Calculated properties

ωB97M-V//ωB97X-D3(BJ) predicts that the gas-phase oxidative addition Ni(CO)3 + CH4 → NiH(CH3)(CO)3 (remark: this method missed its lab check on activation energies; a far lower saddle may exist) has a Δ‡H at 298 K (singlet PES, referenced to separated reactants) of 224.4 kJ/mol.

DD-PBE0 predicts that one added water molecule (whole or as two hydroxyls) in amorphous In-Zn oxide (In:Zn = 1:5) (at a site beside a void where it rests at charge 0 as two hydroxyls, with O bonded to Zn at 2.03 Å, Zn at 2.07 Å, In at 2.19 Å, and O bonded to Zn at 1.96 Å, Zn at 1.96 Å, Fermi level at the conduction band minimum, against water vapour) (remark: a learned potential made the glass; not checked against measurements, and a related check on crystals missed; without dispersion; one site in one model) has a formation energy at charge 0 of -1.09 eV.

transition-state theory on rev-vdW-DF2//r²SCAN+rVV10 predicts that the reaction O-H* + O-MoO2Cl* → (O)2MoO2* + HCl (later ligand exchange; following O-H* + MoO2Cl2 → O-MoO2Cl* + HCl; the grafted Mo is bonded to one O of the surface) on Si(100)-(2×1) with one OH and one H per dimer, all OH on the same side of the dimer row (surface cell area 1.18 nm²) (remark: r2SCAN+rVV10 missed its lab check on barriers) has a decadic logarithm of the kinetic constant for passing over the barrier, k in s⁻¹, at 100 °C of 2.2, a decadic logarithm of the kinetic constant for passing over the barrier, k in s⁻¹, at 200 °C of 4.2, a decadic logarithm of the kinetic constant for passing over the barrier, k in s⁻¹, at 300 °C of 5.5 and a decadic logarithm of the kinetic constant for passing over the barrier, k in s⁻¹, at 400 °C of 6.5.

B2GP-PLYP-D3(BJ)//ωB97X-D3(BJ) predicts that cleavage of the MoOS–S bond in gas-phase MoOS₂ (remark: not checked against measurements) has a BDE(0 K) of 4.58 eV.

r²SCAN+rVV10//rev-vdW-DF2 predicts that the reaction Ti(N(CH3)2)2Cl2* → Ti(N(CH3)2)Cl2* + N(CH3)2* on N/Ti-terminated TiN(100) (remark: this method puts whole depositions too far uphill) has a reaction energy with each species adsorbed separately of 1.20 eV.

rev-vdW-DF2 gives CH₃NCH/Mo₃Si(110) (Si-terminated) a net atoms-in-molecules (AIM) charge of the adsorbate of -1.36 e, a change in work function due to adsorption of one adsorbate per 1.35 nm² of -0.40 eV and a highest harmonic wavenumber of the adsorbate of 3012 cm⁻¹.

HSE06 on r²SCAN geometries gives an O atom (neighbours Ga at 1.86 Å (which has 4 O), Ga at 1.92 Å (4 O), Zn at 2.15 Å (4 O), In at 2.39 Å (5 O); 3.26 Å from the defect) at an O vacancy (charge +1; the missing O was bonded to 1 In, 1 Ga and 1 Zn; nearest metals Ga at 1.9 Å, Zn at 2.0 Å, In at 2.6 Å, In at 3.1 Å and Ga at 3.4 Å) in amorphous phase of In-Ga-Zn-O with 1:2:1 cation stoichiometry (remark: a learned potential made the glass; this form is never the stable one in HSE06) an atomic s spin population ρs in the PAW sphere of 0.008 electrons and a np↑ − np↓ within the atomic PAW sphere of 0.043 electrons.

ωB97M-V//ωB97X-D3(BJ) gives the gas-phase dissociation HtBu-amd → (CH3)3CNHC(CH2)NC(CH3)3 + H (parent molecule: N,N'-di-tert-butylacetamidine) (remark: not checked against measurements) a BDE(0 K) of 4.09 eV.

RPBE on rescaled r²SCAN geometries gives the bound vacancy–phosphorus pair in Ru in P6₃/mmc (phosphorus with 12 Ru in its first coordination shell) (remark: not checked against measurements; the small cell strains the interstitial, raising its energy) an interstitial P–vacancy binding energy without zero-point correction (positive = attractive) of 5.38 eV and a P–vacancy binding energy (relative to interstitial P, positive for attraction, with r2SCAN ZPE correction) of 5.46 eV.

LDA predicts that wurtzite AlN with 8.33% B on the cation sublattice, the B atoms filling neighboring basal planes in turn (stress-free Al₄₄B₄N₄₈ supercell, lowest-barrier unconstrained polarization reversal pathway found in 48 f.u.) (remark: not checked against measurements) has a ferroelectric switching energy barrier of 93.5 meV per formula unit.

harmonic transition-state theory on r²SCAN+rVV10//rev-vdW-DF2 predicts that the reaction Ni(CH2CHCH2)(Cp)* → Ni(CH2CHCH)(Cp)* + H* on Ni-terminated δ-Ni2Si(100) (axes b < a < c) (remark: the same calculation in rev-vdW-DF2 missed its lab check on barriers) has a log10(kf/s⁻¹) at 200 °C of 9.6, a log10(kf/s⁻¹) at 300 °C of 10.1, a log10(kf/s⁻¹) at 400 °C of 10.5, a lg(k_rev/s⁻¹) at 300 °C, site-normalised, unit coverages of 10.1 and a log10 of the probability of reaction per surface impingement from the gas at 300 °C of 0.0.

LAK on r²SCAN geometries predicts that an O atom (bonded to 3 In and 1 Ga at 2.00 to 2.39 Å) in amorphous In-Ga-Zn oxide (In:Ga:Zn = 10:1:1) (defect-free, quenched sample 1) (remark: such values missed their lab check; a learned potential made the glass) has a nuclear quadrupole coupling constant C_Q of ¹⁷O of -1.36 MHz.

HSE06 on r²SCAN geometries predicts that an O atom (bonded to 2 In and 1 Ga at 1.89 to 2.04 Å) in amorphous InGaZnO4 of low density (4.75 g/cm³) (defect-free, quenched sample 8) (remark: such values missed their lab check; a learned potential made the glass) has a nuclear quadrupole coupling constant C_Q of ¹⁷O of 4.78 MHz.

r²SCAN+rVV10 gives ZrO₂:Sc (Pca2₁, 6.25% cation-site substitution, 1.56% of O sites vacant for charge balance) ((001) epitaxial film, 0% biaxial strain, alloy modeled by one Zr₃₀Sc₂O₆₃ SQS) a volume per cation of 33.89 Å3, a d_polar, anion average, referenced to fluorite sites of 0.272 angstrom and an in-plane film stress, averaged over the two in-plane directions (tensile > 0) of 0.0 GPa.

ωB97M-V//ωB97X-D3(BJ) predicts that the gas-phase dissociative ionization e⁻ + TiCl(NMe2) → TiCl⁺ + NMe2 + 2 e⁻ (remark: not checked against measurements; unsure, as CCSD(T) disagrees) has a reaction threshold energy from thermochemistry at 0 K of 10.41 eV.

r²SCAN+rVV10 predicts that Hf(NO3)4 adsorbed on methylated amorphous SiO₂ with 2.8 × 10¹⁴ Si-CH₃/cm² and 1.4 × 10¹⁴ OH/cm² (SiOCH model) (1.45 nm² surface unit cell) (remark: one patch of a glass that a learned potential made; the slab may have a lower form) has a nearest-neighbor distance from the molecule's Hf to surface O of 2.32 angstrom, a nearest-neighbor distance from the molecule's O to surface H of 2.09 angstrom and a net Bader charge of the adsorbed molecule of -0.10 e.